{"formula": "Ti₃S₅", "sg": "No. 15", "xc": "MACE-MPA-0 (machine-learned potential)", "bulk modulus K [GPa]": 74}
{"formula": "FeRu₃", "sg": "No. 25", "xc": "MACE-MPA-0 (machine-learned potential)", "bulk modulus K [GPa]": 248}
{"formula": "AlSnSb", "sg": "No. 164", "xc": "MACE-MPA-0 (machine-learned potential)", "bulk modulus K [GPa]": 44}
{"formula": "Sr₄P₂ClI", "sg": "No. 166", "xc": "PET-MAD-S 1.6 (machine-learned potential)", "bulk modulus K [GPa]": 31}
{"formula": "Pb₅Ge₄Si₇", "sg": "No. 6", "xc": "PET-MAD-S 1.6 (machine-learned potential)", "bulk modulus K [GPa]": 55}
{"formula": "Ti₂Ag₂CoCuAl₂", "sg": "No. 115", "xc": "LDA", "bulk modulus K [GPa]": 161}
{"formula": "HfZrNiCo", "sg": "No. 216", "case": "on the lattice of HfZrRuCo", "xc": "PBEsol", "bulk modulus K [GPa]": 126}
{"formula": "Sn₂PbCdTe₄", "sg": "No. 65", "xc": "PET-OMat-S (machine-learned potential)", "bulk modulus K [GPa]": 42}
{"formula": "RbLiTeBr₄Cl₂", "sg": "No. 5", "xc": "r2SCAN", "bulk modulus K [GPa]": 13}
{"formula": "CrPtPdNi", "sg": "No. 10", "xc": "MACE-MPA-0 (machine-learned potential)", "remark": "not the ground state", "bulk modulus K [GPa]": 169}
{"formula": "Pt₇Ni", "sg": "No. 139", "xc": "EAM (force field)", "remark": "not the ground state", "bulk modulus K [GPa]": 281}
{"formula": "RhC₆N₆H₃", "sg": "No. 162", "xc": "PET-OMat-S (machine-learned potential)", "bulk modulus K [GPa]": 50}